DFT results

| Formula | Space group | System | Functional | Remark | Result |
|---|---|---|---|---|---|
| (1 1 0)-oriented YMnAu4 surface | P4/mmm | 10.0 Å slab | HSE | doubtful: it includes the strain energy of another functional's geometry | surface formation energy 0.86 J/m² |
| rhombohedral BiFeO3 | R3c | - | optB86b-vdW | - | calculated largest energy gap near the Fermi level 0.832 eV; calculated HOMO-LUMO gap 0.832 eV |
| ordered Ti5Ge1.5Si1.5 | P-62m | neutral germanium vacancy, vs. pure elements, 32 atoms/cell | SCAN+rVV10 | doubtful: it includes the strain energy of another functional's geometry | formation energy E_f 4.29 eV |
| Sc2Si3 | Fdd2 | tantalum atom occupying a scandium lattice site, substitution level 1/12 | GGA-PBEsol | - | DOS near E_F (about ±0.4 eV) 0.396 states/eV per atom |
| ZrCo2BSi | I4mm | gallium atom occupying a boron lattice site, substitution level 1/5 | r²SCAN | - | DOS near E_F (about ±0.4 eV) 0.481 states/eV per atom |
| iron(II) selenate | Pmn2_1 | - | PBEsol+DMFT | not the ground state | largest screened d-shell local moment in the paramagnetic phase 3.876 μ_B; instantaneous d-shell moment (maximum over sites) 3.894 μ_B |
| ordered InTe0.5S0.5 | Pmn2_1 | - | PET-MAD-S 1.6 (machine-learned potential) | doubtful: it relaxed to a cell whose proportions differ from the given one's by over 8% | formation enthalpy -0.53 eV atom⁻¹ |
| K2SnZrSe4 | P2/m | In substituting for Zr, 1 in 4 | HSE | - | calculated largest energy gap near the Fermi level 0.389 eV; calculated HOMO-LUMO gap 0.000 eV |